## amorphous La2Si2O7, one H2 molecule, at one cell's bottleneck, in a ring of 2 La, 4 Si and 6 O atoms, centred 1.79 Å from the nearest atom of the undisturbed glass, closest contact H to O 2.05 Å
r2SCAN on r2SCAN+rVV10 geometries results
remark: not checked against measurements; a learned potential made the glass; bonds of the glass change
activation energy for permeation, from the gas phase to the top of the easiest path through the glass: 0.85 eV
overall diffusion barrier along the optimal minimum-energy path (MEP) through the glass, referenced to the lowest-energy site: 0.82 eV

## bond-switching model of amorphous SiO2 at normal density, one NO molecule, at one cell's bottleneck, in a ring of 9 Si and 9 O atoms, centred 2.1 Å from the nearest atom of the undisturbed glass, closest contact N to O 2.42 Å
rev-vdW-DF2 on r2SCAN+rVV10 geometries results
remark: not checked against measurements; the glass is a bond-switching model; the search can miss sites where the gas takes an electron or reacts
activation energy for permeation, from the gas phase to the top of the easiest path through the glass: 0.76 eV
overall diffusion barrier along the optimal minimum-energy path (MEP) through the glass, referenced to the lowest-energy site: 1.05 eV

## GeSe with an amorphous structure, one H2 molecule
r2SCAN on r2SCAN+rVV10 geometries results
remark: not checked against measurements; a learned potential made the glass; in some cells the top is approximate, as no saddle converged, or a lower path may be missing
median of ETS − E_gas for permeation over 5 cells (TS: highest point of the easiest path through the glass, gas: free-gas reference state): 0.83 eV
median migration energy Em of 5 model cells (deepest site to the peak of the lowest-barrier path across the glass): 0.74 eV

## amorphous CaMgSi2O6, one H2O molecule, at one cell's bottleneck, in a ring of 4 Ca, 1 Si and 5 O atoms, centred 1.83 Å from the nearest atom of the undisturbed glass, closest contact H to O 1.47 Å
r2SCAN+rVV10 results
remark: not checked against measurements; a learned potential made the glass; bonds of the glass change; for the intact gas, which may also react with the glass
activation energy for permeation, from the gas phase to the top of the easiest path through the glass: 0.28 eV
overall diffusion barrier along the optimal minimum-energy path (MEP) through the glass, referenced to the lowest-energy site: 1.34 eV
ZPVE contribution to the permeation energy barrier: 0.12 eV

## amorphous GeSe2, one Xe atom
PBE0-D3(BJ) on r2SCAN+rVV10 geometries results
remark: not checked against measurements; a learned potential made the glass; in some cells what the saddle joins is unconfirmed, or counted from a lower form of the glass, or the top is approximate, as no saddle converged
median of ETS − E_gas for permeation over 5 cells (TS: highest point of the easiest path through the glass, gas: free-gas reference state): 1.07 eV
median migration energy Em of 5 model cells (deepest site to the peak of the lowest-barrier path across the glass): 1.29 eV

## a-SiCN:H (21 at.% H, Si46N32C26H28), one Xe atom, at one cell's bottleneck, in a ring of 11 Si, 4 C and 7 N atoms, centred 1.66 Å from the nearest atom of the undisturbed glass, closest contact Xe to H 2.37 Å
rev-vdW-DF2 on r2SCAN+rVV10 geometries results
remark: not checked against measurements; the glass is a bond-switching model; counted from a lower form of the glass
activation energy for permeation, from the gas phase to the top of the easiest path through the glass: 3.90 eV
overall diffusion barrier along the optimal minimum-energy path (MEP) through the glass, referenced to the lowest-energy site: 4.23 eV

## SnO2 with an amorphous structure, one N2 molecule, at one cell's bottleneck, in a ring of 6 Sn and 6 O atoms, centred 1.28 Å from the nearest atom of the undisturbed glass, closest contact N to O 2.17 Å
PBE0-D3(BJ) on r2SCAN+rVV10 geometries results
remark: not checked against measurements; a learned potential made the glass; bonds of the glass change; for the intact gas, which may also react with the glass; a lower path may be missing
activation energy for permeation, from the gas phase to the top of the easiest path through the glass: 4.85 eV
overall diffusion barrier along the optimal minimum-energy path (MEP) through the glass, referenced to the lowest-energy site: 2.80 eV

## TiSi2O6 with an amorphous structure, one Cl2 molecule, at one cell's bottleneck, in a ring of 4 Ti, 5 Si and 9 O atoms, centred 2.2 Å from the nearest atom of the undisturbed glass, closest contact Cl to O 2.61 Å
PBE0-D3(BJ) on r2SCAN+rVV10 geometries results
remark: not checked against measurements; a learned potential made the glass; bonds of the glass change; for the intact gas, which may also react with the glass; counted from a lower form of the glass; a lower path may be missing
activation energy for permeation, from the gas phase to the top of the easiest path through the glass: 2.19 eV
overall diffusion barrier along the optimal minimum-energy path (MEP) through the glass, referenced to the lowest-energy site: 2.08 eV

## ZrSiO4 with an amorphous structure, one Kr atom, at one cell's bottleneck, in a ring of 1 Zr, 6 Si and 7 O atoms, centred 1.67 Å from the nearest atom of the undisturbed glass, closest contact Kr to O 2.67 Å
rev-vdW-DF2 on r2SCAN+rVV10 geometries results
remark: not checked against measurements; a learned potential made the glass
activation energy for permeation, from the gas phase to the top of the easiest path through the glass: 3.02 eV
overall diffusion barrier along the optimal minimum-energy path (MEP) through the glass, referenced to the lowest-energy site: 2.98 eV

## MgSiO3 with an amorphous structure, one He atom, at one cell's bottleneck, in a ring of 1 Mg, 4 Si and 5 O atoms, centred 1.71 Å from the nearest atom of the undisturbed glass, closest contact He to O 2.12 Å
rev-vdW-DF2 on r2SCAN+rVV10 geometries results
remark: not checked against measurements; a learned potential made the glass
activation energy for permeation, from the gas phase to the top of the easiest path through the glass: 1.06 eV
overall diffusion barrier along the optimal minimum-energy path (MEP) through the glass, referenced to the lowest-energy site: 1.00 eV

## amorphous SiOₓ with x = 1.5 (modelled as Si44O66), one Ar atom, at one cell's bottleneck, in a ring of 10 Si and 9 O atoms, centred 2.53 Å from the nearest atom of the undisturbed glass, closest contact Ar to O 2.73 Å
r2SCAN on r2SCAN+rVV10 geometries results
remark: not checked against measurements; the glass is a bond-switching model
activation energy for permeation, from the gas phase to the top of the easiest path through the glass: 0.49 eV
overall diffusion barrier along the optimal minimum-energy path (MEP) through the glass, referenced to the lowest-energy site: 0.55 eV

## GeS2 with an amorphous structure, one Ne atom, single-cell bottleneck, center-to-nearest-atom distance 2.69 Å in the pristine glass, closest approach 2.78 Å between Ne and S
r2SCAN+rVV10 results
remark: not checked against measurements; a learned potential made the glass; the top is approximate, as no saddle converged
activation energy for permeation, from the gas phase to the top of the easiest path through the glass: 0.13 eV
overall diffusion barrier along the optimal minimum-energy path (MEP) through the glass, referenced to the lowest-energy site: 0.26 eV
ZPVE contribution to the permeation energy barrier: 0.02 eV

## MgAl2O4 with an amorphous structure, one Ne atom, at one cell's bottleneck, in a ring of 2 Al, 2 Mg and 4 O atoms, centred 1.2 Å from the nearest atom of the undisturbed glass, closest contact Ne to Mg 1.93 Å
r2SCAN on r2SCAN+rVV10 geometries results
remark: not checked against measurements; a learned potential made the glass; bonds of the glass change
activation energy for permeation, from the gas phase to the top of the easiest path through the glass: 2.53 eV
overall diffusion barrier along the optimal minimum-energy path (MEP) through the glass, referenced to the lowest-energy site: 2.13 eV